Simulation summary

Task: estimate the r²SCAN result for Mo₂RhTi₃ [P4/mmm, #123].
Answer: electron-phonon resistivity at 300 K 25.4 μΩ cm

Task: estimate the PBEsol result for AlB2-type TiB2 [P6/mmm] (remark: doubtful: two programs disagree under PBEsol).
Answer: electron-phonon resistivity at 300 K 6.4 μΩ cm
In the lab, TiB2 (P6/mmm) shows a resistivity of 6.7 μΩ cm (single crystal, 298 K, 16.5 and 90 deg from growth axis).